crystal & symmetry & system & method & result \\
\hline
AuCrTe₂ & R-3m, rhombohedral & - & PBEsol+DMFT & largest persistent d-electron local moment in the paramagnet 3.408 μ_B; largest instantaneous d-shell magnetic moment 3.611 μ_B \\
IrPdSi₂ & Pmc2₁, orthorhombic & (010) facet, 6.1 Å film & PBEsol+DMFT & largest persistent d-electron local moment in the paramagnet 0.005 μ_B; largest instantaneous d-shell magnetic moment 0.700 μ_B; QP mass enhancement 1.006 \\
Fe5Sb4 & I4/m & - & PBEsol+DMFT & largest persistent d-electron local moment in the paramagnet 1.699 μ_B; largest instantaneous d-shell magnetic moment 2.261 μ_B \\
Ni₄In₂Sn₅Bi & P-42m, tetragonal & - & PBEsol+DMFT & largest persistent d-electron local moment in the paramagnet 0.045 μ_B; largest instantaneous d-shell magnetic moment 0.944 μ_B; QP mass enhancement 1.125 \\
HfFeGe & P4/nmm, tetragonal & neutral point defect Hfᵢ, 24-atom cell & PBEsol+DMFT & largest persistent d-electron local moment in the paramagnet 0.258 μ_B; largest instantaneous d-shell magnetic moment 1.721 μ_B \\
Pd₆AlIn & Fm-3m, cubic & - & PBEsol+DMFT & largest persistent d-electron local moment in the paramagnet 0.034 μ_B; largest instantaneous d-shell magnetic moment 0.681 μ_B; QP mass enhancement 1.059 \\
Ru2Co & P-3m1 & - & PBEsol+DMFT & largest persistent d-electron local moment in the paramagnet 0.566 μ_B; largest instantaneous d-shell magnetic moment 1.615 μ_B \\
FeSi₂ & P4/mmm, tetragonal & (110) facet, 7.6 Å film & PBEsol+DMFT & largest persistent d-electron local moment in the paramagnet 0.348 μ_B; largest instantaneous d-shell magnetic moment 1.668 μ_B; QP mass enhancement 1.311 \\